| compound | space group | case | theory | result |
|---|---|---|---|---|
| (101) Hf2PdH2 surface | No. 139 | film thickness 12.2 Å | r2SCAN+SOC | density of electronic states g(E) within roughly 0.2 eV on either side of the Fermi level 0.560 states/eV per atom |
| CoAu5 | P4/mmm | (110) surface, 8.1 Å film | r²SCAN | density of electronic states g(E) within roughly 0.2 eV on either side of the Fermi level 0.441 states/eV per atom; largest local spin magnetic moment μ_spin 2.216 μ_B |
| (110) CoNi2Sn4 surface | No. 12 | film thickness 11.3 Å | WC | density of electronic states g(E) within roughly 0.2 eV on either side of the Fermi level 0.682 states/eV per atom |
| (110) PtPd8As2 surface | No. 12 | film thickness 7.7 Å | r²SCAN | density of electronic states g(E) within roughly 0.2 eV on either side of the Fermi level 0.576 states/eV per atom |
| InSn2Te4 | I-42d | (110) surface, 11.1 Å film | HSE06 | density of electronic states g(E) within roughly 0.2 eV on either side of the Fermi level 0.112 states/eV per atom |
| Zr4NiAg | P4/mcc | (101) surface, 6.2 Å film | r²SCAN | density of electronic states g(E) within roughly 0.2 eV on either side of the Fermi level 1.120 states/eV per atom |
| (100) LaPt3Sb surface | No. 107 | film thickness 6.2 Å | HSE06 | density of electronic states g(E) within roughly 0.2 eV on either side of the Fermi level 0.370 states/eV per atom |
| (101) Y5Sc4Rh4 surface | No. 87 | film thickness 3.9 Å | GGA-PBEsol | density of electronic states g(E) within roughly 0.2 eV on either side of the Fermi level 1.108 states/eV per atom |